First-principles data

Task: estimate the r2SCAN shifted to the HSE06 gap result for orthorhombic Ca5Si2As6 (No. 55).
Answer: refractive index at 589 nm for light polarized along a 3.76, index of refraction along b at a wavelength of 589 nm 3.64 and nc(589 nm) 3.66

Task: estimate the r2SCAN+rVV10 shifted to the HSE06 gap result for monoclinic SnTeS4 (No. 10).
Answer: index of refraction at 589 nm for light polarized 25° from the c-axis 3.67, real part of the refractive index at 589 nm with the electric field 25° off the a axis 3.94 and index of refraction along b at a wavelength of 589 nm 4.87

Q: What does r2SCAN+rVV10 give for monoclinic LiCl5 (No. 8)?
A: The mass per unit volume is 2.09 g/cm³.

Task: estimate the r²SCAN result for tetragonal ScZrCr4 (No. 119).
Answer: volume scaling exponent of the magnetic moment 1.40 and bulk modulus 70.4 GPa

Task: estimate the r²SCAN result for tetragonal YAuOSe (No. 129).
Answer: average Y Bader charge 2.16 e, average Au Bader charge 0.07 e, average O Bader charge -1.42 e and average Se Bader charge -0.82 e

Task: estimate the r²SCAN result for rhombohedral Y6TcO12 (No. 148).
Answer: Tc magnetic moment 0.57 μB

Task: estimate the r2SCAN+rVV10 shifted to the HSE06 gap result for rhombohedral CaCd2Cl6 (No. 146).
Answer: lowest photon energy with direct absorption coefficient α_dir ≥ 1 μm⁻¹ 5.28 eV, calculated absorption edge offset above Eg 0.26 eV, lowest photon energy with direct absorption coefficient α_dir ≥ 10 μm⁻¹ 5.71 eV, linear absorption coefficient (direct transitions, 589 nm) 0.00 per μm and ideal PCE at 0.5 μm absorber thickness (direct transitions only) 0.0 %

Q: What does r2SCAN+rVV10 give for orthorhombic AgTeSe2 (No. 31)?
A: The volume per atom is 26.7 A^3/atom.